DFT results

Crystal; Symmetry; Case; Theory; Remark; ΔE_sub [eV]
Fe₂SnBiO₆; R3; substitutional Co impurity at the Fe site (Co_Fe) (3-fold site), sublattice concentration 1/8; r²SCAN; not the ground state; 0.58
HfCo3Al2; P-3m1; Ga substituting for Co (next to 4 Al and 4 Hf), 1 in 18; HSE06; doubtful: it includes the strain energy of another functional's geometry; -0.08
ordered Sr₀.₂₅Ca₀.₇₅Cu; P3m1; substitutional Ag impurity at the Cu site (Ag_Cu) (site 2 of 4), sublattice concentration 1/16; MACE-MPA-0 (machine-learned potential); -; -0.05
RhNi5In3Sn3; Pmm2; Sb substituting for Sn (next to 3 In, 4 Ni and 2 Rh), 1 in 6; PBEsol; -; 0.25
ordered Sn₀.₄Ge₀.₆; C2/m; substitutional Si impurity at the Ge site (Si_Ge) (site 2 of 3), sublattice concentration 1/18; LDA; doubtful: it includes the strain energy of another functional's geometry; 0.17
Cu₂CdSiS₂Te₂; C2; substitutional As impurity at the Te site (As_Te), sublattice concentration 1/8; LDA; doubtful: it includes the strain energy of another functional's geometry; 0.62
Ta₄FeP; P4/mcc; substitutional Pt impurity at the Fe site (Pt_Fe), sublattice concentration 1/4; r²SCAN; -; -1.15
Mg₃SnSe₄; I-42m; substitutional Pb impurity at the Sn site (Pb_Sn), sublattice concentration 1/5; PBEsol; -; -0.36